First-principles data

Task: estimate the PBE+rVV10L result for Sb incorporated on the Sn sublattice (SbSn) in SnHfSe4 [#164] (1 in 4) (remark: doubtful).
Answer: net spin moment of the cell 0.305 μB and largest spin moment on one atom 0.038 μB

Q: What does r2SCAN give for the neutral Cu interstitial (Cu_i) in NbLiF6 [#148] (under -2% of biaxial strain in the (0001) plane ({111} on the underlying cubic axes), 32-atom cell)?
A: The net spin moment of the cell is 1 μB and the largest spin moment on one atom is 0.224 μB.